First-principles data

SnMgTe2 [P3m1] by rVV10 -> lowest Γ-point phonon frequency excluding acoustic modes (imaginary reported as negative) 19.97 cm^-1
GaGeP [P3m1], +1.5% shear strain between [0001] and [11-20] by PBEsol -> lowest Γ-point phonon frequency excluding acoustic modes (imaginary reported as negative) 60.27 cm^-1
wurtzite beryllium monoxide, +5.4% shear strain between [11-20] and [0001] by r2SCAN -> lowest Γ-point phonon frequency excluding acoustic modes (imaginary reported as negative) 335.9 cm^-1, mean κ_lat (T = 300 K) 317.6 W/m-K, lattice thermal conductivity perpendicular to the c axis at 300 K 322.4 W/m-K, lattice thermal conductivity parallel to c (300 K) 307.8 W/m-K, lattice thermal conductivity (κ_xx + κ_yy + κ_zz)/3 at 300 K with one isotope per element 324.3 W/m-K; vs observed: unstrained BeO (P63mc): thermal conductivity 260 W/(m K) (ceramic, 293 K), thermal conductivity 220 W/(m K); unstrained BeO (bromellite, P63mc): thermal conductivity 370 W/(m K) (in the basal plane)
Cu2GaAlO2Se2 [C2] by r2SCAN -> lowest Γ-point phonon frequency excluding acoustic modes (imaginary reported as negative) -96.12 cm^-1
Cs2ZnI3Cl [Immm] by PBEsol -> lowest Γ-point phonon frequency excluding acoustic modes (imaginary reported as negative) -102.9 cm^-1, mean clamped-ion dielectric constant 3.973, orientationally averaged refractive index in the long-wavelength limit 1.993
Zr4RhCu [Cmmm] by MACE-MPA-0 (machine-learned potential) -> lowest Γ-point phonon frequency excluding acoustic modes (imaginary reported as negative) 63.91 cm^-1
ordered Mg0.125Zn0.875O [P3m1], +3% biaxial strain in the (0001) plane, other dimensions held by r2SCAN -> lowest Γ-point phonon frequency excluding acoustic modes (imaginary reported as negative) 95.48 cm^-1, mean clamped-ion dielectric constant 4.146, orientationally averaged refractive index in the long-wavelength limit 2.036
GaSnSe3 [P-31m] by LDA -> lowest Γ-point phonon frequency excluding acoustic modes (imaginary reported as negative) 35.81 cm^-1
MgBe2SeS2 [Cc], +1.2% uniaxial strain along [001] by SG4 -> lowest Γ-point phonon frequency excluding acoustic modes (imaginary reported as negative) 85.24 cm^-1
WRh6Sn [P4/mmm] by PBEsol -> lowest Γ-point phonon frequency excluding acoustic modes (imaginary reported as negative) 104.8 cm^-1, basal-plane resistivity due to electron-phonon scattering at 300 K 15.41 μΩ·cm, c-axis ρ_e-ph at 300 K 21.86 μΩ·cm, λ_e-ph 0.297, average distance an electron travels between collisions at 300 K 7.500 nm
PbSc2RuO6 [R3], +2% biaxial strain in the (0001) plane by PBEsol -> lowest Γ-point phonon frequency excluding acoustic modes (imaginary reported as negative) 64.01 cm^-1
CsCl-type ruthenium monosilicide, +1.12% shear strain between [110] and [001] by HISS -> lowest Γ-point phonon frequency excluding acoustic modes (imaginary reported as negative) 218.8 cm^-1
TaIrSi [F-43m], -3% uniaxial strain along [111] by PBEsol -> lowest Γ-point phonon frequency excluding acoustic modes (imaginary reported as negative) 202.2 cm^-1
RbCdAsF6 [P312] by r2SCAN -> lowest Γ-point phonon frequency excluding acoustic modes (imaginary reported as negative) -111.4 cm^-1, mean clamped-ion dielectric constant 2.261, orientationally averaged refractive index in the long-wavelength limit 1.504, birefringence Δn (n_e − n_o) -0.114
YInOSe2 [P4/nmm] by r2SCAN -> lowest Γ-point phonon frequency excluding acoustic modes (imaginary reported as negative) 26.34 cm^-1
SnGeS3 [R-3] by LDA -> lowest Γ-point phonon frequency excluding acoustic modes (imaginary reported as negative) 63.42 cm^-1
Sr3Sc2Cu2O5S2 [I4/mmm] by PBEsol -> lowest Γ-point phonon frequency excluding acoustic modes (imaginary reported as negative) 18.36 cm^-1
dinickel germanide (Ni2Ge) [P6_3/mmc], +1% biaxial strain in the (0001) plane by HSE06 -> lowest Γ-point phonon frequency excluding acoustic modes (imaginary reported as negative) 97.25 cm^-1
MgMo2Se4 [Fd-3m] by PBEsol (remark: not the ground state) -> lowest Γ-point phonon frequency excluding acoustic modes (imaginary reported as negative) 55.67 cm^-1
Zr4PdZn [P4/mmm] by PBEsol -> lowest Γ-point phonon frequency excluding acoustic modes (imaginary reported as negative) 87.24 cm^-1
SnSb2Te4 [R-3m] by LDA -> lowest Γ-point phonon frequency excluding acoustic modes (imaginary reported as negative) 38.59 cm^-1
Ti3Cu [Fm-3m] by HSE06 -> lowest Γ-point phonon frequency excluding acoustic modes (imaginary reported as negative) 136.5 cm^-1
BaFe2C2 [I4/mmm], +3% biaxial strain in the (001) plane, other dimensions held by HSE06 -> lowest Γ-point phonon frequency excluding acoustic modes (imaginary reported as negative) 80.26 cm^-1
c-Zr3N4 [I-43d], -2% biaxial strain in the (001) plane by Hartree-Fock -> lowest Γ-point phonon frequency excluding acoustic modes (imaginary reported as negative) 113.9 cm^-1